* Nb3VO8 (No. 8), (001) face, terminated by 2 O over NbVO: DFT (r2SCAN) work function 4.0 eV
* YV6Sn6 (No. 191), (0001) face, terminated by half a layer of Sn over Sn: DFT (r2SCAN) work function 5.0 eV
* Ag2SnTe3 (Imm2), (101) surface, ending in 2 Ag over Sn: r²SCAN+rVV10 work function 4.7 eV
* ScRhZn4 (No. 216), (111) face, terminated by 3 Zn over Rh: DFT (r2SCAN) work function 4.3 eV
* CaHf4S8 (No. 166), (10-11) face, terminated by 2 S over CaHf2: DFT (r2SCAN) work function 4.3 eV
* La8Ir5Pd (No. 82), (100) face, terminated by IrPd over 2 La: DFT (r2SCAN) work function 2.6 eV
* Zr5Sn3S (No. 193), (10-10) face, terminated by Sn over Zr: DFT (r2SCAN) work function 4.4 eV
* YScNi2Al (Imm2), (101) surface, ending in half a plane of Al over Sc: DFT (r2SCAN) work function 3.5 eV
* BaO3 (Aea2), (011) surface, ending in half a plane of O over Ba: DFT (r2SCAN) work function 3.8 eV
* La4Bi3 (I-43d), (211) surface, ending in La over Bi: r²SCAN+rVV10 work function 2.3 eV
* Tb6FeSb2 (No. 189), (11-20) face, terminated by Tb over 2 Tb: r²SCAN+rVV10 work function 3.2 eV
* D03 Fe3Si, (100) face, terminated by FeSi over 2 Fe: DFT (r2SCAN) work function 3.9 eV
* Zr8Pd3Zn (No. 123), (100) face, terminated by half a layer of Zr4Pd2 over Zr4PdZn: DFT (r2SCAN) work function 3.3 eV
* Fe3Co2Al3 (No. 160), (0001) face, terminated by half a layer of Fe over Al, Co and Al: DFT (r2SCAN) work function 4.2 eV
* Mo5Ge3 (I4/mcm), (110) surface, ending in 2 Ge over 2 Mo: DFT (r2SCAN) work function 4.8 eV
* Ca5Pt4Au (P4/mmm), (100) surface, ending in Pt4Au over 5 Ca: DFT (r2SCAN) work function 5.0 eV